Computed values

With HSE06 hybrid DFT, we obtain for Mn interstitial inside the layer of free-standing monolayer 2H-MoSe₂ (remark: the same atoms are lower as another defect; not checked against measurements) a binding energy of the free neutral atom to the sheet (positive if bound) of -1.11 eV.